Cl6 Np1 Pd1 [#12] / r2SCAN+rVV10 shifted to the HSE06 gap / refractive index at 589 nm (along b) 2.06 / refractive index at 589 nm (at 14° from a) 2.17 / refractive index at 589 nm (at 19° from c) 2.21
Ge1 Mn1 Na2 O4 [#7] / r2SCAN+U shifted to the HSE06 gap / refractive index at 589 nm (at 26° from c) 1.69 / refractive index at 589 nm (at 11° from a) 1.70 / refractive index at 589 nm (along b) 1.71